DFT results

rhombohedral InAlPAs (space group R3m)
functional: PBEsol
remark: without LO-TO splitting
highest optical phonon frequency at Γ: 414 1/cm